Calculated properties

AsP (space group P3m1)
functional: SCAN+rVV10
average DOS within approximately ±0.4 eV of the Fermi level: 0.127 states/eV per atom

Mn<sub>2</sub>Fe<sub>5</sub>Ni<sub>7</sub> (space group P4/mmm)
functional: GGA-PBEsol
average DOS within approximately ±0.4 eV of the Fermi level: 1.034 states/eV per atom
DOS spin polarization near E<sub>F</sub>: 5.17 %
G<sub>VRH</sub>: 111.8 GPa
VRH Young's modulus: 284.1 GPa
C11: 400.6 GPa
C12: 44.17 GPa

ordered Hf<sub>0.75</sub>Ti<sub>0.25</sub>Al<sub>2</sub> (space group R3m), Zr substituting for Hf (ZrHf) (next to 12 Al, 1 Hf and 3 Ti), on 1 of 12 sublattice sites
functional: GGA-PBEsol
average DOS within approximately ±0.4 eV of the Fermi level: 0.416 states/eV per atom

Pt2B (space group P63/mmc), Pb substituting for Pt, 1 in 16
functional: GGA-PBEsol
average DOS within approximately ±0.4 eV of the Fermi level: 0.415 states/eV per atom

Mg<sub>3</sub>In<sub>2</sub>Sn<sub>3</sub> (space group P-1), Al substituting for In (AlIn), on 1 of 8 sublattice sites
functional: LDA
average DOS within approximately ±0.4 eV of the Fermi level: 0.408 states/eV per atom

Y<sub>4</sub>ScSe<sub>7</sub> (space group Cm), neutral vacancy on the Se sublattice (VSe) (site 4 of 7), supercell size: 36 atoms
functional: GGA-PBEsol
average DOS within approximately ±0.4 eV of the Fermi level: 0.303 states/eV per atom

Pd<sub>3</sub>Au<sub>4</sub>Cu (space group C2/m), neutral vacancy on the Pd sublattice (VPd) (next to 8 Au and 4 Pd), supercell size: 32 atoms
functional: vdW-DF-cx
remark: doubtful: the average over energy may be far from the value at the Fermi level itself, and can even change the other way
average DOS within approximately ±0.4 eV of the Fermi level: 0.483 states/eV per atom

Zr<sub>4</sub>Bi<sub>2</sub>Sb (space group I-42d), Sn substituting for Sb (SnSb), on 1 of 4 sublattice sites
functional: MS0
average DOS within approximately ±0.4 eV of the Fermi level: 0.714 states/eV per atom

Cu<sub>3</sub>AsS<sub>2</sub>Se<sub>2</sub> (space group Fmm2), W substituting for As (WAs), on 1 of 4 sublattice sites
functional: GGA-PBEsol
average DOS within approximately ±0.4 eV of the Fermi level: 0.294 states/eV per atom

TiIrAl<sub>3</sub> (space group Pm-3m)
functional: LDA
average DOS within approximately ±0.4 eV of the Fermi level: 0.935 states/eV per atom
maximum site-projected spin moment: 0.001 μB
DOS spin polarization near E<sub>F</sub>: 11.19 %

Sc<sub>2</sub>Au<sub>3</sub>In (space group P-3m1), neutral vacancy on the Au sublattice (VAu) (next to 6 Au, 3 In and 5 Sc), supercell size: 36 atoms
functional: r2SCAN+SOC
average DOS within approximately ±0.4 eV of the Fermi level: 0.490 states/eV per atom

Mg11AuZn2Ga2 (space group P1), middle pair
functional: GGA-PBEsol
average DOS within approximately ±0.4 eV of the Fermi level: 0.374 states/eV per atom

MnP-type PtSi, Pd substituting for Pt (PdPt), doped with 25% palladium
functional: optB88-vdW
average DOS within approximately ±0.4 eV of the Fermi level: 0.252 states/eV per atom

Ti<sub>3</sub>VPdSi<sub>3</sub> (space group Pm), neutral vanadium on the Pd site, supercell size: 32 atoms
functional: r2SCAN+SOC
average DOS within approximately ±0.4 eV of the Fermi level: 0.718 states/eV per atom

HfN (space group P6<sub>3</sub>/mmc), Cl substituting for N (ClN), on 1 of 16 sublattice sites
functional: r²SCAN
average DOS within approximately ±0.4 eV of the Fermi level: 0.221 states/eV per atom

YTiAu<sub>6</sub> (space group Pmm2), neutral vacancy on the Y sublattice (VY), supercell size: 32 atoms
functional: MS0
average DOS within approximately ±0.4 eV of the Fermi level: 0.513 states/eV per atom